Calculated properties

monoclinic K2Ni(CO3)2·4H2O (No. 14), 300 K | r2SCAN+U+rVV10 | a-axis κph within one 100 nm crystallite: 1.1 W/m-K | intragranular κ_lat along the b axis (grain size 100 nm): 1.4 W/m-K | intragranular κ_lat along the c axis (grain size 100 nm): 1.4 W/m-K
Sr5V3O12Br (P63/m), at 300 K | r2SCAN | intragranular κ_lat along the c axis (grain size 100 nm): 1.2 W/m-K
rhombohedral ZrTa(PO4)3 (No. 161), 300 K | r2SCAN | a-axis κph within one 100 nm crystallite: 1.6 W/m-K | intragranular κ_lat along the b axis (grain size 100 nm): 1.6 W/m-K | intragranular κ_lat along the c axis (grain size 100 nm): 1.3 W/m-K
orthorhombic MgUB2O7 (No. 57), 600 K | r2SCAN | a-axis κph within one 100 nm crystallite: 2.1 W/m-K | intragranular κ_lat along the b axis (grain size 100 nm): 1.7 W/m-K | intragranular κ_lat along the c axis (grain size 100 nm): 1.4 W/m-K
YScGe2O7 (C2), at 300 K | r2SCAN | a-axis κph within one 100 nm crystallite: 3.0 W/m-K | intragranular κ_lat along the b axis (grain size 100 nm): 2.1 W/m-K | intragranular κ_lat along the c axis (grain size 100 nm): 2.6 W/m-K
triclinic Rb2Ni(H2P2O7)2·2H2O (No. 2), 300 K | r2SCAN+U | a-axis κph within one 100 nm crystallite: 1.3 W/m-K | intragranular κ_lat along the c axis (grain size 100 nm): 1.3 W/m-K
monoclinic Ba(N3)Cl (No. 11), 300 K | r2SCAN | intragranular κ_lat along the b axis (grain size 100 nm): 1.6 W/m-K